compound & symmetry & functional & ΔEf [eV/atom] \\
\hline
Sn3Hf5 & P63/mcm & rev-vdW-DF2 & -0.4 \\